Calculated properties

We ran HSE06 hybrid DFT on the (V_Si–Ge_Si) defect complex in 4H-SiC (hexagonal–hexagonal Si site pair, spin magnetic moment 2 μB at charge 0 and 3 μB at charge -1, in a higher-lying local minimum at charge 0) (remark: the same atoms are lower as another defect; may be a broken-symmetry spin state; the pair isn't bound at some charges) and found that its (0/−1) defect level above the top of the valence band is 1.26 eV and its (0/−1) defect level below the bottom of the conduction band is 1.88 eV.
When hexafluorobutadiene adsorbed on α-cristobalite SiO2(101) with 4.9 F per nm² (coverage 0.61 per nm², intact) is calculated with r2SCAN+rVV10, the shortest nonbonded C···F distance between adsorbate C and surface F is 2.85 Å and the largest C-F bond length change upon adsorption is 0.012 Å.
We ran RPBE + harmonic transition-state theory on rescaled rev-vdW-DF2 geometries and vibrations on outdiffusion of carbon at the Al3Ta(110) surface with Al termination (1.4 C/nm², subsurface (≤ 2.15 Å deep) → surface, most stable site of each) (remark: not checked against measurements) and found that its decadic logarithm of the 200 °C rate coefficient in s⁻¹ is -6.1, its decadic logarithm of the 300 °C rate coefficient in s⁻¹ is -2.7 and its decadic logarithm of the 400 °C rate coefficient in s⁻¹ is -0.4.
When a freestanding NW (wire axis ∥ [100], D = 0.81 nm) of Al-Hf compound Al3Hf (I4/mmm) (D0₂₂ structure, 12 atoms per repeat, Al9Hf3, 300 K, current along the wire axis) is calculated with r2SCAN meta-GGA (remark: not checked against measurements; magnetic here, unlike the bulk, perhaps spuriously; functionals differ widely on its moments; another spin state competes), the ballistic conductance is 3.90 G₀, the Sharvin conductance per unit area is 0.581 ×10¹⁵ S/m², the Sharvin conductance per unit area relative to the bulk value is 1.12, the conductivity relative to bulk at the same constant relaxation time is 0.768 and the percentage of ballistic conductance carried by majority-spin electrons is 36 %.